First-principles data

crystal	space group	case	method	remark	result
bare W(211)	-	recoil ejection of W from the surface, kick along the outward normal to the W atom, which has 8 W-W bonds to the surface and is outermost, 0.98 nm² cell at 0 K, one trajectory after a recoil of 10.59 eV	r2SCAN molecular dynamics	-	ΔE_pot(t = 195.63 fs) 9.37 eV; ΔE_pot(t = 249.63 fs) 9.56 eV
amorphous multicomponent oxide with In, Ga and Zn cations in a mole ratio of 2:3:1	-	O atom (bonded to 1 In and 2 Ga; 2.48 Å from the defect) at an O vacancy (charge +2; the missing O was bonded to 2 In, 1 Ga and 1 Zn; nearest metals In at 2.0 Å, Zn at 2.0 Å, In at 2.4 Å, Ga at 2.6 Å and Ga at 3.6 Å)	LAK on r2SCAN geometries	such values missed their lab check; a learned potential made the glass	¹⁷O NMR quadrupolar coupling parameter C_Q 5.13 MHz
amorphous multicomponent oxide with In, Ga and Zn cations in a mole ratio of 3:1:1	-	O atom (bonded to 3 In and 1 Ga at 2.02 to 2.58 Å), melt-quench model no. 8, without defects	r2SCAN meta-GGA	such values missed their lab check; a learned potential made the glass	¹⁷O NMR quadrupolar coupling parameter C_Q 4.02 MHz; electric-field-gradient (EFG) asymmetry η 0.50
amorphous Al2SiO5	-	reaction Al-O + NH3 → Al-NH2 + H-O of one molecule with one Al-O bond, at one 1.8 Å bond picked as typical, with the attacked Al bonded to 4 O, and the leaving O to 1 Si and 2 Al at angles of 92° and 138° to the bond	PBE0-D3(BJ) on r2SCAN+rVV10 geometries	barely checked against measurements; a learned potential made the glass; other bonds change too; probably about 0.2 eV too low, to judge by coupled cluster on molecules; the search is unsure in glasses with a metal	saddle-point energy (isolated molecule + pristine glass taken as zero) 2.72 eV; activation energy E_a from the lowest-energy pre-reaction state at the bond 2.92 eV
ZnEt2 adsorbed on bare WC(0001), ending in W	-	molecular adsorption, coverage 1.14 nm⁻²	vdW-DF2	the same calculation in r2SCAN+rVV10 missed its lab check; at best metastable, as a reacted form is lower in r2SCAN+rVV10	E_ad (negative values indicate attraction to the surface) -0.91 eV
4H-SiC(0001), with one H on each top Si atom	-	recoil ejection of SiH from the surface, kick along the outward normal to the group SiH as a whole, which has 3 Si-C bonds to the surface and whose Si lies 1.49 Å below the highest atom, 0.98 nm² cell at 0 K	r2SCAN meta-GGA	Bader's method divides the host's own bonds unreliably	pre-kick Bader charge of the kicked Si 2.69 e; average net atomic charge (Bader) per C atom bonded to it before the recoil is applied -2.73 e
tetragonal SrTiO3	I4/mcm, no. 140	Cd(Ti), charge -1, spin 1/2, about C1 symmetry, nucleus: O with 2 Ti at 2.02 to 2.09 Å, 1 O at 2.24 Å and 2 Sr at 2.64 to 2.80 Å, with the most spin	r2SCAN on HSE06 geometries	this charge is never the stable one; some of the distortion may be the host's own; in a test radical the isotropic part was over 25% off the all-electron value	a_iso(¹⁷O) -75.5 MHz; ¹⁷O dipolar hyperfine coupling T (A∥ = a_iso + 2T) -71.1 MHz
2H-WSe2	-	Ta(W)–P(Se), 2H, expt. lattice constants, q = 0, Cs defect symmetry	r2SCAN meta-GGA	-	average P–W bond length over 2 bonds to the defect P 2.374 Å; total magnetic moment (spin contribution) 0 μB
amorphous In-Ga oxide (In:Ga = 3:1)	-	O atom (bonded to 2 In and 1 Ga; 2.50 Å from the defect) at interstitial H (charge -1; as H on metal; nearest metals In at 1.8 Å, In at 2.3 Å, Ga at 2.4 Å, Ga at 2.6 Å and Ga at 2.9 Å)	r2SCAN meta-GGA	such values missed their lab check; a learned potential made the glass; it may ionize in a larger cell; usually not the lowest form at this charge	¹⁷O NMR quadrupolar coupling parameter C_Q 4.43 MHz; electric-field-gradient (EFG) asymmetry η 0.89
bare rutile GeO2(110)	-	ordered monolayer of the phosphonic acid C12H27O3P (R-PO(OH)2 → RPO3H* + H*, R = dodecyl, H* on a surface anion), molecules packed at 2.8 per nm², 1 to a cell	optB88-vdW on rev-vdW-DF2 geometries	not checked against measurements; sensitive to the slab's thickness	ΔE_rxn per molecule (vs uncoated surface + gas, negative if favourable) -4.36 eV
amorphous In-Ga mixed oxide with a molar In-to-Ga ratio of 1:2	-	O atom (bonded to 1 In and 2 Ga; 2.66 Å from the defect) at an O vacancy holding two H (charge 0; as two H on metals; the missing O was bonded to 2 In and 1 Ga; nearest metals Ga at 1.9 Å, Ga at 2.7 Å, In at 2.9 Å, Ga at 3.2 Å and In at 3.3 Å)	LAK on r2SCAN geometries	such values missed their lab check; a learned potential made the glass	¹⁷O NMR quadrupolar coupling parameter C_Q 4.78 MHz
Ru(0001) surface with a (2×2) overlayer of O in hcp hollows at 0.25 ML coverage	-	band of the antisymmetric deformation of CH3 bonded to Pt (mixed with the bend of CH bonded to two C and Pt; 6 modes per cell) at the reacting site after the step Pt(MeCp)Me3 → C9H15Pt* + H* (Pt(MeCp)Me3 dissociates at a C-H bond of the ring's methyl), supercell cross-section 1.0 nm²	r2SCAN+rVV10	not checked against measurements; the product may have lower forms	integrated IR absorption intensity per cell, polarised along the surface normal 6.0 km/mol